Simulation summary

VIr2Al8 (Immm), (001) surface, 11.1 Å film by DFT (LDA) => density of states within about 0.2 eV of the Fermi level 0.476 states/eV per atom
ordered Ta<sub>1.5</sub>Nb<sub>0.5</sub>Mn, (110)-oriented film, ~9 Å slab cut parallel to {110} of the cubic parent structure, with Re occupying the outermost Mn sites by DFT (r2SCAN) => density of states within about 0.2 eV of the Fermi level 0.788 states/eV per atom
rhombohedral Co<sub>3</sub>Cu<sub>2</sub> (R-3m), (10-11) facet, 4.3 Å thick film by DFT (r2SCAN) => density of states within about 0.2 eV of the Fermi level 0.669 states/eV per atom, spin polarisation near the Fermi level -58.68 %, largest spin moment on one atom 2.042 μB
monoclinic WAlO<sub>4</sub> (P2<sub>1</sub>/c), (010) facet, 4.5 Å thick film by DFT (r2SCAN) => density of states within about 0.2 eV of the Fermi level 0.176 states/eV per atom
Sr4Mg5La (P4/mmm) by WC => density of states within about 0.2 eV of the Fermi level 0.879 states/eV per atom
hexagonal V<sub>4</sub>InAlC<sub>2</sub> (P-6m2) by DFT (r2SCAN) => density of states within about 0.2 eV of the Fermi level 0.602 states/eV per atom
Y<sub>3</sub>Sc<sub>7</sub>, (100)-oriented film, approx. thickness: 8 Å, orientation: {110} (parent cubic basis) by rMS-RPBEl => density of states within about 0.2 eV of the Fermi level 1.894 states/eV per atom
trigonal YPd<sub>2</sub>ZnGa<sub>2</sub> (P-3m1), (10-10) facet, 11.0 Å thick film by hybrid DFT (HSE06) => density of states within about 0.2 eV of the Fermi level 0.436 states/eV per atom
Ru2Ir3Zn (P4/mmm), (101) surface, 13.1 Å film by vdW-DF3-opt1 => density of states within about 0.2 eV of the Fermi level 0.947 states/eV per atom
trigonal PtB (P-3m1), (11-20) facet, 9.2 Å thick film by DFT (PBEsol) => density of states within about 0.2 eV of the Fermi level 0.270 states/eV per atom
LaIrRhSnP (P4/nmm), (100) surface, 6.2 Å film by DFT (r2SCAN) => density of states within about 0.2 eV of the Fermi level 0.568 states/eV per atom
Pd2AuSn4 (R-3m) by vdW-DF-cx => density of states within about 0.2 eV of the Fermi level 0.348 states/eV per atom
MgPdF<sub>4</sub>, (010)-oriented film, approximately 13 Å in thickness, {110}-oriented in the parent tetragonal frame, bromine in place of the outermost fluorine by hybrid DFT (HSE06) => density of states within about 0.2 eV of the Fermi level 0.299 states/eV per atom
tetragonal Ti<sub>2</sub>IrSi<sub>2</sub> (P4/mbm) by r2SCAN+rVV10 => density of states within about 0.2 eV of the Fermi level 0.471 states/eV per atom
tetragonal Ti<sub>4</sub>TaAl<sub>5</sub> (P4/mmm), (101) facet, 8.3 Å thick film by hybrid DFT (HSE06) => density of states within about 0.2 eV of the Fermi level 0.532 states/eV per atom
cubic TiAl<sub>12</sub> (Im-3), (001) facet, 3.8 Å thick film by MS1 => density of states within about 0.2 eV of the Fermi level 0.584 states/eV per atom